First-principles data

Task: estimate the harmonic transition-state theory on optB88-vdW//rev-vdW-DF2 result for the reaction SiCl3OC(CH3)(CHC(CH3)(O))* → acac* + SiCl3* on Si-terminated IrSi(011) (axes b < a < c) (acac: acetylacetonate) (remark: the same calculation in rev-vdW-DF2 missed its lab check on barriers; a lower, chelated state may have been missed).
Answer: log10 of the forward rate constant in s⁻¹ at 200 °C -5.1, log10 of the forward rate constant in s⁻¹ at 300 °C -1.8 and log10 of the forward rate constant in s⁻¹ at 400 °C 0.5

Task: estimate the r²SCAN result for an O atom (bonded to 1 In and 2 Ga; 3.05 Å from the defect) at an O vacancy holding one H (charge +1; as H on metal; the missing O was bonded to 2 Ga and 1 Zn; nearest metals Ga at 1.7 Å, Zn at 1.8 Å, Ga at 2.8 Å, Zn at 3.4 Å and Ga at 3.7 Å) in a-InGaZnO4 at a low density of 5.24 g/cm³ (remark: not checked against measurements; a learned potential made the glass; the structure isn't a minimum in HSE06; includes a lasting rearrangement of the glass; without the cell's charged background, about 0.2 eV higher per unit of positive charge; with the core hole its sign may differ).
Answer: O 1s XPS binding energy shift (initial-state approximation) referenced to the mean of all O sites in the defect-free film 0.24 eV and ΔEB(O 1s, initial state) with respect to the same site in the defect-free cell 0.07 eV

Q: What does optB88-vdW//r2SCAN+rVV10 give for the reaction Ru(PhEt)(Et-chd) → Ru(PhEt)* + Et-chd* (Ru(PhEt)(Et-chd) = (1-ethyl-1,4-cyclohexadiene)(ethylbenzene)ruthenium) at a full inhibitor layer of acetic acid (bound by AcOH → C2H3O2* + ½ H2; 7.6 per nm²), less one molecule per cell, on clean (0001) facet of Ru (cell footprint 1.57 nm²) (remark: not checked against measurements; a surface atom is drawn up, over an unknown barrier; from a constrained structure, not a true saddle; its electronic state is in doubt)?
A: The transition-state level, with the zero of energy at the separated reactants is 6.53 eV, the Ea from the adsorbed state is 7.33 eV and the shift of the transition-state energy by the inhibitor, inhibited less uninhibited surface, each at its best site is 8.35 eV.

Task: estimate the GGA-PBEsol result for Ruddlesden-Popper-type Ca2ZrO4 (stress-free, space group Pbca, the ideal Ruddlesden-Popper cell's axes a ≤ b) (remark: not checked against measurements).
Answer: mean bridging-anion bond angle between neighbouring octahedra 146.5 ° and maximum lattice angle deviation from 90° 1.4 °

Task: estimate the r²SCAN result for silicon at the indium position (Si_In) in c-In2O3 (charge +1, on the In site with 6 O at 2.18 Å, atom: O with 1 Si at 1.86 Å and 3 In at 2.22 to 2.31 Å, 1.9 Å from the defect).
Answer: ground-state Bader charge of O -1.40 e and O Bader charge variation ΔQ with respect to the perfect lattice -0.11 e

Q: What does r2SCAN + defect scattering theory give for Zr2Si (No. 140) (remark: not checked against measurements; this defect holds the excess only below a site fraction of about 7e-05 at 400 °C)?
A: The vacancy resistivity per at.% of Zr in excess of stoichiometry, dilute limit, for vacant Si sites is 23.1 μΩ·cm.

Q: What does r2SCAN-D4/SMD//B3LYP-D4 give for the aqueous cleavage of the In-O bond of In(OH)2(H2O)-OIn(OH)2(H2O) (a cluster model of In2O3) by oxalic acid (3 additional explicit water molecules, 1 M etchant, pathway in which the metal first binds the incoming group) (remark: this method missed its lab check; rough, as its top isn't a saddle; the metal has fewer neighbors than in many solids, so may react far more easily than its film; the metal may hold too few waters; ωB97M-V's barriers on metals are below measured ones; forms with a further bridge, which can be much lower, were left out)?
A: The Gibbs free energy barrier at 25 °C (largest rise from the reactants or any preceding minimum) is 52.6 kJ/mol and the log10 of the Eyring rate constant per bond (s⁻¹) at 25 °C and 1 M etchant is 3.6.

Q: What does r2SCAN+rVV10 give for the reaction TaCl5 → TaCl4* + Cl* at a full inhibitor layer of butanethiol (bound by BuSH → C4H9* + S* + ½ H2; 2.7 per nm²) on clean (110) facet of W (cell footprint 1.48 nm²) (remark: not checked against measurements; other bonds change too; the inhibitors move aside, over an unknown barrier)?
A: The ΔE_rxn (separated reactants → adsorbed products) is -1.17 eV.